Calculated properties

r²SCAN gives Na substituting for Ca (6-fold site) in Ca2LaRuO6 (Pc) (1 in 8) (remark: not the ground state) a substitution energy of 3.94 eV.
PET-OMAD-S (machine-learned potential) gives Cl incorporated on the P sublattice (Cl_P) in tetragonal tantalum monophosphide (TaP) (I41md, no. 109) (site fraction 1/18) a substitution energy of 1.96 eV.
SevenNet-0 (machine-learned potential) predicts that As substituting for Zn (site 2 of 2) in 4H-ZnS (P63mc) (1 in 16) has a substitution energy of 2.81 eV.
PBEsol predicts that Ni incorporated on the Zn sublattice (Ni_Zn) in tetragonal CoPtZn2 (P4/mmm, no. 123) (site fraction 1/16) has a substitution energy of 0.62 eV.
PBEsol predicts that Ga incorporated on the Ge sublattice (Ga_Ge) in triclinic Sr2GeAsSb (P-1, no. 2) (site fraction 1/6) has a substitution energy of -0.25 eV.
r²SCAN gives As incorporated on the Ti sublattice (As_Ti) in tetragonal Ti2Ag (I4/mmm, no. 139) (site fraction 1/18) a substitution energy of -1.05 eV.
r²SCAN gives W substituting for Ta in L12 TaCo3 (Pm-3m) (1 in 8) a substitution energy of 0.74 eV.
rev-vdW-DF2 gives Pt incorporated on the vanadium sublattice (Pt_V) in L12 VCo3 (site fraction 1/8) (remark: doubtful: it includes the strain energy of another functional's geometry) a substitution energy of 1.96 eV.